Computed values

InVI₃ [Cmcm, No. 63]
functional: r²SCAN+U
crystal density: 5.17 g/cm^3
energy relative to competing phases: 42 meV per atom

PaPdGa₄Sn [Pmm2, No. 25]
functional: r2SCAN
crystal density: 8.93 g/cm^3
energy relative to competing phases: 50 meV per atom
atomisation energy per atom: 3.98 eV per atom
total density of states (TDOS) at E_F: 0.59 per eV per atom